Computed values

When Si substituting for Al at the coincidence interface of RuAl(110) with Si-terminated 3C-SiC(111) (most stable site, one solute atom per 1.64 nm², matched at 13:20 surface cells, rotated by 16.1°, SiC strained by 0.8% and -1.3%) is calculated with r2SCAN meta-GGA (remark: an idealized interface, with no sites tried inside the SiC; the host has moments that may be an artifact), the shortest Si-Ru distance from the solute is 2.39 Å, the shortest Si-Si distance from the solute is 2.52 Å, the shortest Si-Al distance from the solute is 2.91 Å, the Bader charge of the Si solute is 0.35 e, the Hirshfeld magnetic moment of the Si solute is 0.00 μB and the Voronoi volume of the Si solute is 13.1 Å³.